Calculated properties

r2SCAN gives silicon-I (absolute temperature 300 K) a median phonon mean free path for heat conduction of 440 nm, a median group velocity of heat-carrying phonons of 4.8 km/s and a median lifetime of the phonons responsible for heat conduction of 83 ps.
r²SCAN+rVV10 predicts that monoclinic GeSeS [P21/c, No. 14] (absolute temperature 600 K) has a median phonon mean free path for heat conduction of 13 nm, a median group velocity of heat-carrying phonons of 1.6 km/s and a median lifetime of the phonons responsible for heat conduction of 7.4 ps.
r2SCAN predicts that trigonal CaIr2P2 [P3221, No. 154] (absolute temperature 600 K) has a median phonon mean free path for heat conduction of 25 nm, a median group velocity of heat-carrying phonons of 2.2 km/s and a median lifetime of the phonons responsible for heat conduction of 9.7 ps.
r2SCAN predicts that rhombohedral Ba3SrRhO6 [R-3c, No. 167] (absolute temperature 600 K) has a median phonon mean free path for heat conduction of 9.7 nm, a median group velocity of heat-carrying phonons of 2.5 km/s and a median lifetime of the phonons responsible for heat conduction of 4.0 ps.
r2SCAN predicts that monoclinic Sr2CaWO6 [P21/c, No. 14] (absolute temperature 300 K) has a median phonon mean free path for heat conduction of 28 nm, a median group velocity of heat-carrying phonons of 2.9 km/s and a median lifetime of the phonons responsible for heat conduction of 8.0 ps.
r2SCAN gives orthorhombic Ba4RhSbO8 [Cmmm, No. 65] (absolute temperature 600 K) a median phonon mean free path for heat conduction of 15 nm, a median group velocity of heat-carrying phonons of 2.6 km/s and a median lifetime of the phonons responsible for heat conduction of 5.2 ps.
r²SCAN+rVV10 predicts that rhombohedral ZrP2Se6 [R3, No. 146] (absolute temperature 600 K) has a median phonon mean free path for heat conduction of 17 nm, a median group velocity of heat-carrying phonons of 1.7 km/s and a median lifetime of the phonons responsible for heat conduction of 9.4 ps.
r²SCAN+U predicts that rhombohedral MnSn(BO3)2 [R-3, No. 148] (absolute temperature 300 K) has a median phonon mean free path for heat conduction of 50 nm, a median group velocity of heat-carrying phonons of 3.6 km/s and a median lifetime of the phonons responsible for heat conduction of 11 ps.
r2SCAN gives monoclinic tungsten trioxide [P21/c, No. 14] (absolute temperature 300 K) a median phonon mean free path for heat conduction of 15 nm, a median group velocity of heat-carrying phonons of 2.8 km/s and a median lifetime of the phonons responsible for heat conduction of 4.1 ps.
r²SCAN+rVV10 predicts that hexagonal gallium telluride [P63/mmc, No. 194] (absolute temperature 300 K) has a median phonon mean free path for heat conduction of 120 nm, a median group velocity of heat-carrying phonons of 1.8 km/s and a median lifetime of the phonons responsible for heat conduction of 53 ps.
r²SCAN+rVV10 predicts that monoclinic MgZnTe2 [Cm, No. 8] (absolute temperature 300 K) has a median phonon mean free path for heat conduction of 150 nm, a median group velocity of heat-carrying phonons of 1.8 km/s and a median lifetime of the phonons responsible for heat conduction of 83 ps.
r2SCAN predicts that monoclinic yttrium pentaphosphate [C2/c, No. 15] (absolute temperature 300 K) has a median phonon mean free path for heat conduction of 28 nm, a median group velocity of heat-carrying phonons of 3.3 km/s and a median lifetime of the phonons responsible for heat conduction of 7.0 ps.
r²SCAN+U gives tetragonal Ba2MnO4 [I4/mmm, No. 139] (absolute temperature 300 K) a median phonon mean free path for heat conduction of 20 nm, a median group velocity of heat-carrying phonons of 2.8 km/s and a median lifetime of the phonons responsible for heat conduction of 5.7 ps.
r²SCAN+U predicts that tetragonal LaMnO4 [I41/amd, No. 141] (absolute temperature 600 K) has a median phonon mean free path for heat conduction of 17 nm, a median group velocity of heat-carrying phonons of 3.3 km/s and a median lifetime of the phonons responsible for heat conduction of 4.9 ps.
r²SCAN+rVV10 predicts that monoclinic platinum(IV) sulfate [C2/m, No. 12] (absolute temperature 600 K) has a median phonon mean free path for heat conduction of 7.6 nm, a median group velocity of heat-carrying phonons of 2.6 km/s and a median lifetime of the phonons responsible for heat conduction of 2.8 ps.
r2SCAN gives orthorhombic BiIn2IrO8 [Cmmm, No. 65] (absolute temperature 300 K) a median phonon mean free path for heat conduction of 57 nm, a median group velocity of heat-carrying phonons of 2.9 km/s and a median lifetime of the phonons responsible for heat conduction of 18 ps.